Calculated properties

| Formula | Symmetry | Case | Theory | Remark | Result |
|---|---|---|---|---|---|
| perovskite SrTiO$_3$ with 1 V_Ti + 2 V_O per 4 f.u. | - | lowest-energy configuration found, zero stress, space group P1, pseudocubic axes a ≤ b ≤ c, single-domain response at 0 K and constant strain | PBEsol | the same calculation in r2SCAN+rVV10 missed its lab check; functionals disagree on whether it's polar; the cell is polar, so this may be a frozen ferroelectric's response; omits the quantum motion that keeps real SrTiO3 non-polar | min. principal dielectric constant (static) 22.7; median eigenvalue of the static permittivity tensor ε$_s$ 36.1; largest principal static dielectric constant 77.0 |
| Rb + Lu system (two neutral atoms in free space) | - | spin-polarized (unrestricted), lowest state found | scalar-relativistic r²SCAN | spin-contaminated, so the true ground state's may differ | net number of unpaired electrons at 1.2 Å 0.00; net number of unpaired electrons at 1.3 Å 0.00; net number of unpaired electrons at 1.4 Å 0.00; net number of unpaired electrons at 1.5 Å 0.00 |
| a-InGaZnO$_4$ cooled at a rate of 3 × 10¹² K/s | - | O atom (bonded to 1 In, 1 Ga and 1 Zn at 1.87 to 2.09 Å), defect-free quenched configuration #5 | r²SCAN | such values missed their lab check; a learned potential made the glass | ¹⁷O quadrupolar coupling constant C_Q 2.86 MHz; electric field gradient asymmetry parameter 0.80 |
| antiparallel bilayer SnS$_2$ sliding from AbC AcB to AbC BaC stacking | - | ε$_{xx}$ = ε$_{yy}$ = +4%, atomic planes listed from the bottom, A/B/C for anions and a/b/c for cations | HSE06-D3(BJ) on r²SCAN+rVV10 geometries | not checked against measurements | change in the electrostatic potential rise from the vacuum below to the vacuum above -26.4 mV; reversible 2D polarisation P$_⊥$ (half the absolute change in perpendicular dipole moment per unit area) 0.117 pC/m |
| CF$_2$BrCF$_2$ + Br⁻ channel of DEA to gaseous CF$_2$BrCF$_2$Br | - | parent molecule: 1,2-dibromotetrafluoroethane | r²SCAN-D4//ωB97X-D3(BJ) | not checked against measurements | 0 K thermochemical threshold energy -0.58 eV |
| gaseous Si(NH2)3 | - | name: triamidosilicon | ωB97M-V//ωB97X-D3(BJ) | - | energy change of the cation on relaxation from the neutral geometry -1.51 eV; ΔE$_{relax}$ (anion, neutral geometry → anion geometry) -0.59 eV |
| AlN(10$\bar{1}$0) with all Al on-top sites singly occupied by NH$_2$ and all N on-top sites by H | - | band of the Al-N stretch of NH2 bonded to Al (mixed with the rock of NH2 bonded to Al; motion of the slab's own bonds; the higher in wavenumber of 2 such; one mode per cell) at the reacting site before the step N-H* + MoO2Cl2 → N-MoO2Cl* + HCl, cell covering 0.9 square nanometres | r²SCAN+rVV10 | - | harmonic wavenumber 752 1/cm |
| amorphous SiO$_2$ surface with an OH density of 4.1 nm⁻² | - | reaction O-H* + O-SiCl3* → (O)2SiCl2* + HCl (later ligand exchange; following O-H* + SiCl4 → O-SiCl3* + HCl; the grafted Si is bonded to one O of the surface), cell cross-section 1.45 nm² parallel to the surface | transition-state theory on RPBE//r²SCAN+rVV10 | r2SCAN+rVV10 missed its lab check on barriers; one patch of a glass that a learned potential made | log10 of the rate constant in s⁻¹ at 100 °C -5.8; log10 of the rate constant in s⁻¹ at 200 °C -2.2; log10 of the rate constant in s⁻¹ at 300 °C 0.1; log10 of the rate constant in s⁻¹ at 400 °C 1.7 |
| a-InGaZnO (In:Ga:Zn = 3:1:1) | - | O atom (bonded to 2 In and 1 Ga at 1.85 to 2.19 Å), defect-free quenched configuration #2 | r²SCAN | such values missed their lab check; a learned potential made the glass | ¹⁷O quadrupolar coupling constant C_Q 5.46 MHz; electric field gradient asymmetry parameter 0.49 |
| pristine Ru(0001) | - | O atom (in C4CrO4; bonded to C, and to Ru of the surface; O-C 1.21 Å, O-surface Ru 2.24 Å) of reacted Cr(CO)6 (split into C4CrO4 (on Ru) and 2 × CO (on Ru)), adsorbate coverage of 0.99 per nm² | r²SCAN+rVV10 | other products may be lower | Δz above the uppermost heavy atom of the adsorbate-free surface 2.2 Å |
| cubic BAs | F-43m | interstitial H next to interstitial H, charge 0, C3v symmetry, local vibrational mode: the 2nd highest of 6, mainly a stretch of As-H | PBEsol at r²SCAN's lattice | the cell may be too small | harmonic vibrational frequency (64-site supercell, single k-point) 1987 1/cm |
| Al–Sc co-doped polar o-phase Hf$_{0.5}$Zr$_{0.5}$O$_2$ (Pca2_1) with Al on 6.25% and Sc on 6.25% of cation sites, compensated by vacancies on 3.12% of O sites | - | σ = 0, single SQS configuration, Hf$_{14}$Zr$_{14}$Al$_2$Sc$_2$O$_{62}$ | r²SCAN | not checked against measurements; a more distorted form of the stress-free polar phase is lower | a 5.231 Å; b lattice parameter 5.044 Å; c lattice parameter 5.056 Å |